r2SCAN run on Er3Pd20P6 in Fm-3m, no. 225 finished: absorption of a small sphere in water (400 to 700 nm) = 19 μm²/μm³, absorption of a small sphere in water (700 to 1350 nm) = 5.8 μm²/μm³
r2SCAN run on Ca2Ir3PtGa4 in P-4m2, no. 115 finished: absorption of a small sphere in water (400 to 700 nm) = 17 μm²/μm³, absorption of a small sphere in water (700 to 1350 nm) = 4.9 μm²/μm³
r2SCAN run on Hf5C4N in Immm, no. 71 finished: absorption of a small sphere in water (400 to 700 nm) = 14 μm²/μm³, absorption of a small sphere in water (700 to 1350 nm) = 11 μm²/μm³
r2SCAN run on Ba2PdAu3Sn4 in P-4m2, no. 115 finished: absorption of a small sphere in water (400 to 700 nm) = 23 μm²/μm³, absorption of a small sphere in water (700 to 1350 nm) = 6.5 μm²/μm³
r2SCAN run on CaMgPt2Si2 in P-3m1 finished: absorption of a small sphere in water (400 to 700 nm) = 26 μm²/μm³, absorption of a small sphere in water (700 to 1350 nm) = 3.9 μm²/μm³
r2SCAN run on ScGeO in P4/nmm finished: absorption of a small sphere in water (400 to 700 nm) = 12 μm²/μm³, absorption of a small sphere in water (700 to 1350 nm) = 4.0 μm²/μm³
r2SCAN+rVV10 run on SrBi2Cu2O4Te2 in I4/mmm, no. 139 finished: absorption of a small sphere in water (400 to 700 nm) = 4.4 μm²/μm³, absorption of a small sphere in water (700 to 1350 nm) = 21 μm²/μm³
r2SCAN+rVV10 run on CaSc4Sb5 in Immm, no. 71 finished: absorption of a small sphere in water (400 to 700 nm) = 14 μm²/μm³, absorption of a small sphere in water (700 to 1350 nm) = 6.8 μm²/μm³
r2SCAN run on Cu6InO8Cl in Fm-3m, no. 225 finished: absorption of a small sphere in water (400 to 700 nm) = 18 μm²/μm³, absorption of a small sphere in water (700 to 1350 nm) = 6.7 μm²/μm³
r2SCAN run on LaIr12B6 in R-3m, no. 166 finished: absorption of a small sphere in water (400 to 700 nm) = 11 μm²/μm³, absorption of a small sphere in water (700 to 1350 nm) = 4.0 μm²/μm³
r2SCAN+rVV10 run on Sc5Bi4Te in I4/m, no. 87 finished: absorption of a small sphere in water (400 to 700 nm) = 12 μm²/μm³, absorption of a small sphere in water (700 to 1350 nm) = 5.0 μm²/μm³
r2SCAN run on Y2Cu3Ga6 in P-62m, no. 189 finished: absorption of a small sphere in water (400 to 700 nm) = 12 μm²/μm³, absorption of a small sphere in water (700 to 1350 nm) = 5.9 μm²/μm³